Zn4NbTi in F-43m, -4.5% biaxial (001) strain at constant perpendicular cell length by r2SCAN meta-GGA → calculated E_gap 0.0 eV
Co2Ga2Se5 in P-3m1, at 3 GPa by HSE06 hybrid DFT → net magnetization 0.2 μ_B/atom
Sr4Hf3O10 in I4/mmm, +0.5% biaxial strain in the (110) plane by MACE-MPA-0 (machine-learned potential) → volume 15 Å3/atom
CdBe4Se5 in P3m1 by DFT (PBEsol) → enthalpy of formation -0.7 eV atom⁻¹